{"compound": "Nb2Ta3", "space_group": "No. 12", "system": "cell parameters taken from Nb2Mo3", "method": "rSCAN", "DOS within ~0.2 eV of EF [states/eV per atom]": 1.227}